Computed values

formula; space group; theory; modulus of rigidity (G) [GPa]; elastic modulus [GPa]
Sc3ReSi3; P21/c; r²SCAN; 79; 197
Be2Si2As3P; C2; r²SCAN; 67; 160
Fe2CrAl; Fm-3m; r²SCAN; 82; 205
Na2Pb(BO3)2; R-3; r²SCAN; 42; 107